Computed values

Formula  Symmetry  Case  Theory  Remark  γ_surf [J/m^2]  experimental value
Hf3Sb2S3(10-10) surface  P-62m  6.3 Å thick film  MACE-MPA-0 (machine-learned potential)  -  1.32  -
YScInN3(110) surface  I4mm  7.0 Å thick film  GGA-PBEsol  -  1.00  -
GeSiO4(001) surface  P2_1  14.1 Å thick film  SevenNet-0 (machine-learned potential)  -  1.44  -
MgCdS2  P3m1  (11-20) surface, 4.1 Å film  PBE+D3(BJ)  doubtful: it includes the strain energy of another functional's geometry  0.54  -
hcp Ru  P63/mmc  (0001) surface, 4.3 Å film  GGA-PBEsol  doubtful: it includes the strain energy of another functional's geometry  2.93  -
ZnTe  F-43m  (110) surface, 6.6 Å film  DFT-LDA  -  0.51  surface energy = 0.56 J/m² ((110) face, fracture energy, fracture experiments)
Ba4Sr(100) surface  I4/m  10.8 Å thick film  PET-MAD-S 1.6 (machine-learned potential)  -  0.36  -
Al  Fm-3m  (111) surface, 7.0 Å film  GGA-PBE  -  0.85  Al (fcc, Fm-3m): mean surface energy = 1.169 J/m² (polycrystal, ultrasonic measurement)
tetragonal YPO4(110) surface  -  7.3 Å thick film  r2SCAN meta-GGA  -  1.07  -
sudburyite (PdSb)  -  (11-20) slab, 8.1 Å thick film  AM05  doubtful: it includes the strain energy of another functional's geometry  0.84  -
WAlN2(11-20) surface  P3m1  9.0 Å thick film  GGA-PBE  -  1.20  -
CoNiSi2(100) surface  P2_1  13.2 Å thick film  GGA-PBE  -  1.81  -
Ga2AsBi(11-20) surface  R3m  6.3 Å thick film  DFT-LDA  -  0.56  -
zinc-blende AlP  F-43m  (110) surface, 9.7 Å film  GGA-PBE  -  0.90  -
NaCuSe(100) surface  P4/nmm  10.1 Å thick film  MACE-MPA-0 (machine-learned potential)  -  0.38  -
ZrTaC2  P4/mmm  (110) surface, 6.9 Å film  GGA-PBEsol  doubtful: it includes the strain energy of another functional's geometry  1.77  -
δ′-Ti2N(100) surface  -  4.1 Å thick film  PET-MAD-S 1.6 (machine-learned potential)  -  2.07  -
NaCl-type LuBi(001) surface  -  9.3 Å thick film  GGA-PBE  -  0.50  -
Ga3P2As(100) surface  I-4m2  3.9 Å thick film  GGA-PBE  doubtful: it includes the strain energy of another functional's geometry  0.56  -
CoAg  P4/nmm  (110) surface, 5.8 Å film  PET-OMat-S (machine-learned potential)  -  1.30  -
Sn3SeTe2  C2/m  (010) surface, 13.1 Å film  GGA-PBEsol  -  0.33  -
CaF2-type CoSi2(111) surface  -  9.2 Å thick film  GGA-PBE  doubtful: it includes the strain energy of another functional's geometry  1.50  -
ZrTaIr2Si2(100) surface  Pmn2_1  3.9 Å thick film  DFT-LDA  doubtful: it includes the strain energy of another functional's geometry  2.90  -
NiAl5(100) surface  C2/m  6.7 Å thick film  r2SCAN meta-GGA  doubtful: it includes the strain energy of another functional's geometry  0.97  -